Calculated properties

We ran r2SCAN with independent particles and G0W0's gap, where absorption reaches 1 per μm on perovskite CaCsH3 (gap: G0W0, wavelength: 589, thickness: 500) and found that its photon energy at which absorption reaches 1 per μm is 5.90 eV.

When ThPb2KrO4 [P4/mmm] is calculated with r2SCAN+rVV10, the formation energy is -2.19 eV/atom.